{"formula": "B4 O12 Si3", "sg": "I4̄3d", "xc": "HSE06 hybrid DFT", "net moment [μB/atom]": 0.0}
{"formula": "Bi1 I1 O2 Pb1", "sg": "Cmcm", "xc": "r2SCAN with the gap of HSE06, with independent particles", "film's extinction coefficient k at 633 nm": 0.00, "film's refractive index n at 633 nm": 2.56}
{"formula": "ordered Mg₀.₈Hg₀.₂S", "sg": "R3m", "xc": "DD-r2SCANH with spin-orbit coupling", "calculated band gap [eV]": 3.0}
{"formula": "ordered Hg₀.₅Zn₀.₅Te", "sg": "Ibam", "xc": "r2SCAN+rVV10", "bulk modulus [GPa]": 25}